First-principles data

CHGNet 0.3.0+D3(BJ) (machine-learned potential) gives LaYTaNbO8 (P2) a volume of 13.1 Å³/atom.
GLLB-SC predicts that Ti2Si3C5 (P3m1) (at 2 GPa) has an electron effective mass of 0.80 m_e.
DFT (PBEsol) gives CdZnTe2 (No. 122) a volume of 31.0 Å³/atom.
Experiment gives unstrained Mg2Ge (Fm-3m) a Debye temperature of 488 K. DFT-LDA gives cubic dimagnesium germanide (on the lattice of Mg2Si) a longitudinal speed of sound in a polycrystal of 6.099 km/s, a transverse speed of sound in a polycrystal of 3.789 km/s and an elastic Debye temperature of 454.8 K.
HSE03 gives Sr2HfSnO6 (I4/m) a calculated band gap of 5.29 eV.
DFT (PBEsol) gives a sheet of MnMgSSe (on the lattice of MnFeSSe) a mean distance to the nearest neighbour of 2.381 Å, a height between the outermost atoms of 3.178 Å and a mean distance from the Mg site to its 8 nearest neighbours of 2.502 Å.
MACE-MPA-0 (machine-learned potential) predicts that BiSnCuIn (No. 156) has a bulk modulus of 37 GPa.
MACE-MPA-0 (machine-learned potential) predicts that TiCaO2S (No. 123) has a shear modulus (Hill average) of 71.93 GPa, a Young's modulus (Hill average) of 181.0 GPa, an elastic constant C11 of 297.3 GPa, an elastic constant C12 of 115.2 GPa, an elastic constant C13 of 44.70 GPa and an elastic constant C33 of 179.4 GPa.
In experiments on GeTe (R3m), the formation enthalpy is -7.8 kcal/mol (298 K). r2SCAN meta-GGA gives germanium(II) telluride (GeTe) (No. 186) (remark: doubtful: it includes the strain energy of another functional's geometry) a formation energy of 0.13 eV/atom.
MACE-MPA-0 (machine-learned potential) predicts that Al8Ni7Co (No. 47) (+1% biaxial strain in the (001) plane) has a volume of 12.0 Å³/atom.
MACE-MPA-0 (machine-learned potential) predicts that Al5GaN3P3 (No. 8) has a shear modulus (Hill average) of 43.34 GPa, a Young's modulus (Hill average) of 114.8 GPa, a Poisson's ratio (Hill average) of 0.324, a Vickers hardness (empirical estimate) of 6.544 GPa, a longitudinal speed of sound in a polycrystal of 7.307 km/s and a transverse speed of sound in a polycrystal of 3.726 km/s.
As measured, MgF2 (P42/mnm) has an optical gap of 11.8 eV (single crystal, approximate one-photon absorption edge). GW (G0W0@PBE) gives rutile magnesium difluoride a calculated smallest direct gap of 11.14 eV.
SevenNet-l3i5 (machine-learned potential) gives AlGa2As3 (No. 119) a shear modulus (Hill average) of 29.51 GPa, a Young's modulus (Hill average) of 76.34 GPa, an elastic constant C11 of 105.8 GPa, an elastic constant C12 of 31.08 GPa, an elastic constant C13 of 47.97 GPa and an elastic constant C33 of 88.66 GPa.
rSCAN gives a nanosheet of ScSbSe2Te (remark: doubtful) an electron affinity of 4.96 eV.
DFT-LDA gives VCrTe4 (No. 10) (+5.4% shear strain between [010] and [001]) a magnetic moment of 0.57 μB/atom.
r2SCAN meta-GGA predicts that CaCl2-type calcium dibromide (No. 58) has an electron effective mass of 0.79 m_e.
DFT (PBEsol) gives Ga2InN3 (No. 36) (-1% uniaxial strain along [100]) a lattice constant a of 3.246 Å, a lattice constant b of 17.24 Å, a lattice constant c of 5.374 Å, a density of 6.543 g/cm³, a mean distance to the nearest neighbour of 1.973 Å and a shortest distance from Ga to its first shell of neighbours of 1.930 Å.
rev-vdW-DF2 predicts that Pb8SSe4Te3 (Pm) has a formation energy of -0.49 eV/atom.
r2SCAN meta-GGA gives TiZrHf2O8 (No. 111) (-1.5% biaxial strain in the (001) plane) a hole mass (harmonic mean over directions) of 2.598 m_e.
PW91 predicts that GaInO3 (No. 161) (+3% biaxial strain in the (11-20) plane) has an energy relative to the unstrained cell of 14.33 meV/atom and a mean in-plane stress, positive in tension of 6.199 GPa.
DFT (PBE) gives hcp elemental manganese (remark: doubtful: it includes the strain energy of another functional's geometry) an energy relative to the P4132 structure of 3.03 meV/atom.
DFT (PBE) predicts that CSi5 (P3m1) has a formation energy of 0.27 eV/atom.
DFT (PBE) gives CuPt-ordered AlInP2 (-4.5% biaxial strain in the (0001) plane) a strain normal to the (0001) plane of 2.569 %.
HSE06 hybrid DFT gives AlScLi2O4 (No. 164) a calculated band gap of 5.00 eV.
Experiment gives unstrained CuGaSSe (I-42d) an optical gap of 1.92 eV (temperature not clearly stated, probably 77 K, absorption). DFT (PBE) predicts that CuGaSSe (P3m1) (-0.75% uniaxial strain along [0001]) has a calculated band gap of 0.00 eV.
DFT (PBE) gives Al5InN3As3 (No. 156) a density of 4.210 g/cm³, a mean distance to the nearest neighbour of 2.113 Å, a lattice constant a of 3.306 Å, a lattice constant c of 21.52 Å and a mean distance from the As site to its 4 nearest neighbours of 2.661 Å.
DFT (PBE) gives PbSi4Ge5 (No. 119) a lowest optical phonon at the zone centre (negative if imaginary) of 32.61 cm⁻¹.
DFT (PBE) predicts that GeSi2N4 (No. 6) (-1.5% biaxial strain in the (100) plane) has an energy relative to the unstrained cell of 6.573 meV/atom and a mean in-plane stress, positive in tension of -6.272 GPa.
PET-OMat-S (machine-learned potential) predicts that FeMoB8 (No. 12) has a formation energy of -0.11 eV/atom.
DFT (PBEsol) predicts that Al2CuNi (No. 44) (+1% uniaxial strain along [001]) (remark: doubtful) has a uniaxial stress, positive in tension of 1.191 GPa.
DFT (PBEsol) predicts that NbSi4C3Ge2 (P3m1) (at 3 GPa) has a volume of 13.4 Å³/atom.
MACE-MPA-0 (machine-learned potential) predicts that CoPtFeMn (No. 99) has a volume of 13.2 Å³/atom.